Simulation summary

PBE+D3(BJ) run on Ta2Mo2O11 (R-3m), sheet, 1 layer finished: electron affinity = 5.89 eV
GGA-PBEsol run on germanium monophosphide, Si substitutional on Ge (site 3 of 3) in a sheet, on 1 of 18 sublattice sites finished: electron affinity = 4.05 eV